Computed values

compound, symmetry, system, functional, remark, result
FeO9Sr3Ta2, "C2, monoclinic", -, DFT-r2SCAN, -, total magnetic moment per atom 0.27 μB/atom
Mo2Re, "Fmmm, orthorhombic", "(001) biaxial strain, ε = +2%", DFT-PBEsol, -, unit-cell parameter a 3.163 Å; cell parameter along the b axis 4.495 Å; c 12.97 Å; crystal density 13.62 g/cc; mean nearest-neighbour (NN) spacing 2.672 Å; minimum first-shell coordination distance d_min of Mo 2.672 Å
LiNa2S3, "Amm2, orthorhombic", -, DFT-PBE, -, unit-cell parameter a 5.245 Å; cell parameter along the b axis 12.94 Å; c 7.468 Å; crystal density 1.954 g/cc; mean nearest-neighbour (NN) spacing 2.472 Å
ordered Zr0.25Hf0.75O2, "Cmmm, orthorhombic", -, r2SCAN+rVV10, -, G_VRH 105.5 GPa; polycrystalline Young's modulus (Hill) 274.1 GPa; Poisson's ratio (Voigt–Reuss–Hill average) 0.300; polycrystalline longitudinal elastic wave velocity v_l 6.658 km s⁻¹; transverse acoustic velocity v_T in polycrystalline form 3.561 km s⁻¹
Sn2GeSi, Pmm2, +2% biaxial strain in the (001) plane, PET-OMat-S (machine-learned potential), without LO-TO splitting, maximum zone-center phonon frequency (no LO-TO splitting) 315 cm⁻¹
CoMnNi2, "Pmmm, orthorhombic", "(001) biaxial strain, ε = -0.8%", DFT (LDA), not the ground state, total magnetic moment per atom 0.83 μB/atom
Co3Cu, P-6m2, -, DFT (LDA), doubtful: it includes the strain energy of another functional's geometry, heat of formation 0.08 eV atom⁻¹
Be2C, Fm-3m, -0.75% uniaxial strain along [111], GW (G₀W₀@PBEsol), -, calculated smallest valence-to-conduction band gap at the same k-point 5.239 eV